Calculated properties

Calculations on 1L-WSeS/1L-Mo₀.₅W₀.₅Se₂ with r2SCAN+rVV10 with HSE06 band edges yield an electron barrier from the bottom layer into the top layer of -0.307 eV.